DFT results

1. Lu2ScF9 (space group R-3): HSE06 computed band gap 8.50 eV
2. AgSbAsF12 (space group P1): r²SCAN+D3(BJ) (remark: doubtful: two programs disagree under rVV10) lattice constant a 5.066 Å
3. RbVCl3 (space group P63/mmc), fixed CsVCl3 cell: WC computed band gap 0.38 eV
4. SnGeSi4 (space group I-4m2), -2.25% equibiaxial strain in (001): PBEsol on HSE06 bands + spin-orbit coupling (remark: doubtful) electron mobility at 300 K (mean over directions) 1267 cm²/(V s), electron mobility at 300 K (in the strained plane, on average) 1060 cm²/(V s), electron mobility at 300 K (normal to the strained plane) 1680 cm²/(V s), hole mobility at 300 K (mean over directions) 6916 cm²/(V s), hole mobility at 300 K (in the strained plane, on average) 7048 cm²/(V s), hole mobility at 300 K (normal to the strained plane) 6653 cm²/(V s)